Crystal	Space group	Case	Theory	Result	experiment
ordered LaGa0.75Al0.25	Pmm2	-	DFT-PBEsol	volume 26.8 Å³ per atom	-
Cd4SiSe6	Cc	In_{Si} defect, 1 in 4	DFT-PBEsol	calculated widest gap near the Fermi level 0.296 eV; calculated gap between filled and empty levels 0.000 eV	undoped Cd4SiSe6 (Cc): band gap = 1.74 eV (single crystal, direct, photocurrent quantum yield spectra)